DFT results

The recoil ejection of ZrCl from the surface of (-111) surface of monoclinic ZrO2, originally clean, then Cl-substituted (O replaced by 2 Cl, 3.0 per nm²) (Zr at z_top − 2.35 Å (z_top = highest atom), ZrCl kicked as one unit along the outward normal with its shared ligands, bonded to the surface via 4 Zr-O, 1 Zr-Cl and 1 Cl-Zr, A = 1.33 nm², T = 0 K, 21.91 eV recoil, single trajectory, fragment = kicked atoms + ligands that went with them − any that came off) was studied in r2SCAN molecular dynamics, where its Δz_frag at t = 89.89 fs equals 3.54 Å, its Δz_frag at t = 112.39 fs equals 4.01 Å, its Δz_frag at t = 136.26 fs equals 4.50 Å, its Δz_frag at t = 173.95 fs equals 5.02 Å, its Δz_frag at t = 224.61 fs equals 5.51 Å and its Δz_frag at t = 302.43 fs equals 6.01 Å.
Within PBEsol on rescaled r2SCAN geometries, the interstitial-substitutional O-P pair (P on the Mo site) in Mo in Im-3m, No. 229 (108 atoms in the defect-free supercell) (remark: not checked against measurements; the interaction reaches far, so further shells and periodic images may matter; only an order of magnitude, with no vibrational entropy) is found to have a log₁₀ K_pair at 100 °C (dilute-limit equilibrium ratio of pair concentration to the product of isolated-solute concentrations, all per host atom) of 10.7 and a log₁₀ K_pair at 400 °C (dilute-limit equilibrium ratio of pair concentration to the product of isolated-solute concentrations, all per host atom) of 6.1.
A F substitutional on N adjacent to a Mn substitutional on Ga in alpha-GaN (charge -1, spin 5/2, about C1 symmetry, nucleus: N with 3 Ga at 1.89 to 1.92 Å and 1 Mn at 2.09 Å, 2.09 Å from the atom with the most spin) was studied in HSE06 hybrid DFT, where its ¹⁴N principal hyperfine coupling constant (smallest in magnitude) equals 1.37 MHz, its intermediate-magnitude principal value of the ¹⁴N hyperfine tensor equals 1.56 MHz, its largest-magnitude principal component of the nitrogen-14 hyperfine interaction equals 2.77 MHz and its core-polarization correction to the ¹⁴N Fermi-contact hyperfine coupling equals -0.35 MHz.
Within ωB97X-D3(BJ), the metathesis reaction TaH2I3 + SiH4 → TaH3I2 + SiH3I in the gas phase is found to have a ΔS‡(298 K, 1 bar) relative to separated reactants on the singlet surface of -153.1 J/(mol K) and a zero-point energy correction to the activation enthalpy from separated reactants (singlet pathway) of 7.3 kJ/mol.
the reaction ZrF4* + SiH3* → ZrF3* + SiH3F* on Si-terminated ZrSi2(021) (axes c < a < b) was studied in r2SCAN+rVV10//rev-vdW-DF2 (remark: this method puts whole depositions too far uphill), where its ΔE_rxn (species adsorbed separately) equals 0.97 eV.
Within harmonic transition-state theory on RPBE//rev-vdW-DF2, the reaction NH* → H* + N* on Al/Cu-terminated θ-CuAl2(101) (remark: the surface itself rearranges) is found to have a 300 °C reverse rate constant per site at unit coverages, log10(k/s⁻¹) of 2.9.
a 2-atom Mo cluster on hydroxylated monoclinic HfO2(-111), with 2.3 terminal OH and 2.3 bridging OH per nm² (lowest form found, unreacted with the surface) was studied in GGA-PBEsol (remark: the same calculation in r2SCAN+rVV10 missed its lab check; the intact adatom is only metastable; a cluster changed between flat and heaped in this method), where its average adatom–adatom binding energy per atom of the cluster, isolated-adatom reference (positive = attractive) equals 1.50 eV and its adatom detachment energy (one atom, final state an isolated adatom) equals 2.99 eV.
Within GGA-PBEsol, the Σ5 (310)[001] symmetric tilt grain boundary in CsCl-type NiAl (pulled along its normal at 0 K with the lateral lattice held, 112-site bicrystal 5.7 Å across at its narrowest with boundaries 13 Å apart, 450 eV cutoff) (remark: not checked against measurements; usually a few % past an instability) is found to have a maximum normal stress in a first-principles tensile test of 21.1 GPa.
Na diffusion by exchange with a vacancy in Mo2C in Pbcn, No. 60 (Mo-site substitution plus Mo vacancy, a < c < b cell convention) was studied in RPBE on r2SCAN geometries (remark: the same calculation in r2SCAN missed its lab check), where its extrinsic diffusion activation energy (fixed vacancy concentration) equals 2.61 eV.
Within r2SCAN-D4//ωB97X-D3(BJ), the gas-phase dissociative ionization e⁻ + Co(CO)2(NO)(py) → Co(CO)2(py) + NO⁺ + 2 e⁻ (py: pyridine) (remark: not checked against measurements) is found to have a thermochemical threshold at 0 K of 12.10 eV.
The band of the antisymmetric Si-C stretch of C bonded to B and three Si (one mode per cell) at the reacting site after the step BH3(g) → BH2* + H* (at the two atoms of one dimer (bare Si and bare C)) on clean (2 × 1) Si(001) surface (2.4 nm² per periodic cell) was studied in rev-vdW-DF2 (remark: the product may have lower forms; less sure, as it couples to atoms that were held), where its ω_harm equals 496 cm-1.
an O vacancy near the interface in ZrO2/SiO2/Si(001) (a-SiO2, 0.8 Å from interface 3, the 2nd SiO2/ZrO2 interface, 1 Si + 2 Zr nearest neighbours) was studied in HSE06 hybrid DFT (remark: one site in one model), where its M_tot (spin) for charge state 0 equals 0.00 Bohr magnetons and its closest Si···Zr approach across the vacancy at charge state 0 equals 2.93 Å.